Calculated properties

Crystal	Case	Functional	N-Ti bond length (min) [Å]	max. N-Ti bond distance [Å]	Interatomic distance of the N-Si bond (substrate to adsorbate) [Å]
bare (100) face of TiN	surface N atom (bonded to 5 Ti, and to Si of the adsorbate; 0.3 Å above the adsorbate-free surface's top heavy atom) beside intact adsorbed Si(nPr)(OMe)3, at a coverage of 0.56/nm²	r2SCAN+rVV10	2.20	2.43	1.78